{"compound": "Na2InMoF8", "space_group": "Cmmm", "method": "r²SCAN+U", "energy above hull (E_hull) [meV/atom]": 18, "density ρ [g cm⁻³]": 4.00}
{"compound": "Zn2Pt", "space_group": "Immm", "method": "DFT-r2SCAN", "maximum ρλ over the transport axes [×10⁻¹⁶ Ω m²]": 12.8}